We ran r2SCAN+rVV10 on a (101)-oriented triclinic C₁₁H₁₈CdO₁₀ surface (P1̄) (terminated by H (out of CdC₁₁H₅O₅) over half a layer of H, O, 2 H, 2 H, half a layer of H, 2 O, CdC₁₁H₄O₅ (out of CdC₁₁H₅O₅) and 3 H) and found that its tensile surface stress averaged over directions is 0.1 N/m.
When the (10-11) surface of Zr2CO (R-3m) (ending in half a plane of O over Zr) is calculated with r²SCAN, the tensile surface stress averaged over directions is 0.7 N/m.
When the (101) surface of ScV2Ga4 (I4/mmm) (ending in 2 Ga over V) is calculated with r²SCAN, the tensile surface stress averaged over directions is 1.5 N/m.
We ran r²SCAN on a (111)-oriented fcc Pb surface (terminated by Pb over Pb) and found that its tensile surface stress averaged over directions is -0.5 N/m.
When a (310)-oriented tetragonal V₈Ru surface (I4/mmm) (terminated by 3 V over V₂Ru) is calculated with r²SCAN, the tensile surface stress averaged over directions is 2.3 N/m.
We ran r2SCAN+rVV10 on the (111) surface of CrPS4 (C2/m) (ending in S over S and Cr) and found that its tensile surface stress averaged over directions is 0.2 N/m.
We ran r²SCAN on a (101̄0)-oriented hexagonal Ca₂LaCu₆ surface (P6/mmm) (terminated by CaCu₂ over LaCu₂) and found that its tensile surface stress averaged over directions is 0.1 N/m.
We ran r2SCAN+rVV10 on a (201)-oriented monoclinic SbAsTe₃ surface (C2/m) (terminated by Te over Te and As) and found that its tensile surface stress averaged over directions is 0.3 N/m.
When the (100) surface of Sr3CaIr2O9 (P21/c) (ending in half a plane of Ca over O and Sr) is calculated with r²SCAN, the tensile surface stress averaged over directions is 0.8 N/m.
We ran r²SCAN on a (010)-oriented orthorhombic Ca₂NiRhSn₄ surface (Amm2) (terminated by Ca₂NiRhSn₄ over Ca₂NiRhSn₄) and found that its tensile surface stress averaged over directions is 1.8 N/m.
We ran r2SCAN+rVV10 on a (001)-oriented orthorhombic CsSmSiS₄ surface (P2₁2₁2₁) (terminated by Cs over S) (remark: 4f levels left out) and found that its tensile surface stress averaged over directions is 0.1 N/m.
When a (112)-oriented tetragonal FePd₃ surface (I4/mmm) (terminated by FePd₃ over FePd₃) is calculated with r²SCAN, the tensile surface stress averaged over directions is 2.0 N/m.
We ran r²SCAN on the (2-1-11) surface of Zr6O (P-31m) (ending in 3 Zr over O) and found that its tensile surface stress averaged over directions is 1.7 N/m.
When the (100) surface of CeOs4B4 (P42/n) (ending in B over B and Os) is calculated with r²SCAN, the tensile surface stress averaged over directions is 0.5 N/m.
When the (001) surface of C16H12CdCl2N4O2 (C2/c) (ending in H over H and H) is calculated with r2SCAN+rVV10, the tensile surface stress averaged over directions is 0.0 N/m.
When a (101̄0)-oriented Fe2P-type Pt₂Ge surface (P6̄2m) (terminated by Pt over Ge, Pt and Pt₂Ge) is calculated with r²SCAN, the tensile surface stress averaged over directions is 2.5 N/m.